DFT results

Crystal  Case  Functional  Remark  Result
α-cristobalite SiO$_2$(101) with a single-silanol density of 4.9 nm⁻²  band of the symmetric Si-H stretch of SiH2 bonded to I and O (one mode per cell) at the reacting site after the step O-H* + SiH2I2 → O-SiH2I* + HI, simulation cell of 1.6 nm²  rev-vdW-DF2  not checked against measurements; the product may have lower forms  IR intensity per cell with the field normal to the surface 5.5 km/mol
otherwise H-covered Si(110)  band of the Si-Cl stretch of Cl bonded to Si (one mode per cell) at the reacting site before the step SiH2Cl* → SiH* + HCl(g) (at two bonded surface atoms (Si-SiH2Cl and Si-H)), 1.3 nm² cell  PBEsol  not checked against measurements  IR intensity per cell with the field normal to the surface 25 km/mol
clean Ru(0001)  band of the O-C stretch of CH3 bonded to O (mixed with the skeletal bend at Ru bonded to O and 9 Ru; one mode per cell) at the reacting site before the step OMe* + H* → MeOH (earlier: MeOH dissociates at a bond to H), simulation cell of 1.0 nm²  PBEsol  not checked against measurements  IR intensity per cell with the field normal to the surface 46 km/mol
β-Si3N4(0001) with 6.0 NH2 and 6.0 NH per nm²  band of the skeletal bend at CH bonded to two C and Hf (the lower in wavenumber of 2 such; 2 modes per cell) at the reacting site after the step N-H* + HfCp(NMe2)3 → N-Hf(C5H5)(NMe2)2* + HNMe2, 1.5 nm² cell  PBEsol  not checked against measurements; the product may have lower forms; rough, from few k-points  IR band intensity per simulation cell (sum over both field directions parallel to the surface) 3.0 km/mol
AlN(10$\bar{1}$0) with 1 ML NH$_2$ atop surface Al and 1 ML H atop surface N (one per site)  band of the antisymmetric N-H stretch of NH2 bonded to Al and Hf (one mode per cell) at the reacting site after the step N-H* + HfCl4 → N-HfCl3* + HCl, simulation cell of 0.9 nm²  PBEsol  not checked against measurements; the product may have lower forms; rough, from few k-points  IR band intensity per simulation cell (sum over both field directions parallel to the surface) 30 km/mol
OH-terminated α-Al$_2$O$_3$(0001) with 15.3 bridging OH nm⁻²  band of the skeletal bend at CH bonded to two C (mixed with the skeletal bend at C bonded to three C; one mode per cell) at the reacting site after the step O-H* + Hf(MeCp)2Me(OMe) → O-Hf(MeCp)2(OMe)* + CH4, simulation cell of 1.4 nm²  r2SCAN+rVV10  not checked against measurements; the product may have lower forms  IR intensity per cell with the field normal to the surface 2.4 km/mol